Computed values

| formula | case | method | remark | result |
|---|---|---|---|---|
| thermal atomic layer deposition of CoSi on Co/Si-terminated CoSi(100) using Co(Me-amd)2 followed by Si$_{2}$H$_{6}$ | doses: 10 Pa for 2 s then 100 Pa for 10 s, with 5 s purges, Me-amd: N,N'-dimethylacetamidinate | a mean-field microkinetic model on rev-vdW-DF2 (worse than guessing on published processes) | this model missed its lab check; growth from the precursor alone may be false; the precursor already loosens a ligand as it lands; the model has no sink for the precursor's carbon, so any that stays limits growth; by-products leave only because the model's crowding weakens their binding; unlimited, CVD-like growth from an endless supply of gas, off the film's composition, with solid C favoured; the amount may depend on the film's assumed reach | net growth per cycle (GPC) of Co at 200 °C 3700 atoms/nm²; net growth per cycle (GPC) of Si at 200 °C 7400 atoms/nm² |
| CoSi$_{2}$ growth by thermal ALD on silicon-terminated CoSi$_{2}$(111) from cobalt acetylacetonate, Co(acac)3, then Si$_{2}$Cl$_{6}$ and finally H$_{2}$ | doses: 10 Pa for 2 s then 100 Pa for 10 s then 100 Pa for 10 s, with 5 s purges, acac: acetylacetonate | a mean-field microkinetic model on rev-vdW-DF2 (worse than guessing on published processes) | this model missed its lab check; growth from the precursor alone may be false; the model has no sink for the precursor's carbon, so any that stays limits growth; no growth of CoSi2, with solid SiO2 favoured; that may be false, as this functional puts deposition too far uphill; not yet steady | net growth per cycle (GPC) of Co at 200 °C 0.0074 atoms/nm²; net growth per cycle (GPC) of Si at 200 °C 0.0070 atoms/nm²; net growth per cycle (GPC) of Co at 300 °C 0.033 atoms/nm²; net growth per cycle (GPC) of Si at 300 °C 0.033 atoms/nm² |